A nearest-neighbor H_i–P_Ge pair in α-quartz GeO2 (space group P3_121) was studied in HSE06 hybrid DFT (remark: the host may rearrange around P_Ge–H_i(0)), where its net spin moment (charge 0) equals 0 μB.